Calculated properties

ordered In0.5Ga0.5Se, nanosheet by r2SCAN+rVV10 (remark: doubtful) → electron affinity χ 3.58 eV